Q: What does DFT-r2SCAN give for a hexagonal TaMoN2(10-10) slab [P63/mmc]?
A: The γ_surf is 2.6 J m⁻².

Task: estimate the DFT-HSE06 result for orthorhombic ThHf2O6 [Pnma].
Answer: mean atomic volume 13 Å3/atom

Task: estimate the DFT-r2SCAN result for a dilute Ga solute in CaYGe2 [Cmcm].
Answer: enthalpy of dissolution per Ga atom -0.75 eV, solution energy of Ga at the solubility limit -0.19 eV, relaxation volume of the Ga solute 4.2 Å³ and heat of solution at saturation minus that from the element 0.57 eV

Q: What does DFT-r2SCAN give for cubic BaNbO3?
A: The theoretical density is 6.70 g/cc, the energy relative to competing phases is -21 meV per atom and the atomization energy per atom is 6.51 eV per atom.

Task: estimate the DFT-r2SCAN result for a hexagonal Hf3GeB4(0001) slab [P-6m2].
Answer: work function 5.2 eV

Q: What does DFT-r2SCAN give for an orthorhombic RhZnP(1 1 2) slab [Pnma] (remark: perhaps lowered by a distortion)?
A: The γ_surf is 0.7 J m⁻².

Q: What does r²SCAN+rVV10 give for a tetragonal Na2InGaTe4(1 1 0) slab [I-42m]?
A: The γ_surf is 0.3 J m⁻².

Q: What does DFT-r2SCAN give for the (100) surface of rock-salt MgS [Fm-3m]?
A: The γ_surf is 0.5 J m⁻².

Task: estimate the DFT-r2SCAN result for LiF [Fm-3m].
Answer: magnetization M 0.0 Bohr magnetons per atom

Q: What does DFT-r2SCAN give for tetragonal Mg3HgBe4F16 [P-4]?
A: The mean atomic volume is 10 Å3/atom.

Q: What does a hydrogen-like model (on r²SCAN+rVV10's band mass) give for Ge on the Ga site in orthorhombic ZnGaSnSb3 [Imm2] (remark: a hydrogen-like estimate)?
A: The depth ΔE of the deepest defect level from the closer of Ec and Ev is 0.00 eV and the Ge donor ionization energy is 0.00 eV.

Task: estimate the DFT-r2SCAN result for tetragonal Ba3ZnO4 [P4/mmm].
Answer: K0 74 GPa

Task: estimate the DFT-HSE06 result for rhombohedral CdNiF6 [R-3].
Answer: calculated energy band gap 4.0 eV

Task: estimate the DFT-r2SCAN result for monoclinic NiCu3Ga [Cm].
Answer: enthalpy of formation -0.1 eV per atom

Q: What does DFT-r2SCAN give for monoclinic CsLi4Mg2V3Si12O36 [C2]?
A: The theoretical density is 2.77 g/cc, the energy relative to competing phases is 6 meV per atom and the atomization energy per atom is 6.03 eV per atom.

Q: What does r²SCAN+rVV10 give for ullmannite-type BiIrS?
A: The enthalpy of formation is -0.4 eV per atom.